DFT results

the reaction Cu(acac)2* → Cu(acac)* + acac* on Al-terminated θ-CuAl2(001) precovered with 5.5 CH3 per nm², 1.83 nm² cell, acac: acetylacetonate / optB88-vdW//rev-vdW-DF2 (remark: the same calculation in rev-vdW-DF2 missed its lab check on clean surfaces' barriers; the saddle has no imaginary mode on a rigid slab; the surface itself rearranges; the layer rearranges into a higher form than its reference, and a lower one may exist) / transition-state energy relative to the gas-phase reactant -3.20 eV
non-crystalline SiO2, reaction Si-O + H2O → Si-OH + H-O of one molecule with one Si-O bond, for one representative 1.63 Å Si–O bond, attacked Si coordinated by 4 O, leaving O by 2 Si, Si–O–Si angle 142° / r2SCAN+rVV10 (remark: this method missed its lab check on reaction energies; a learned potential made the glass) / energy of the product minus that of the free molecule plus the empty glass 0.29 eV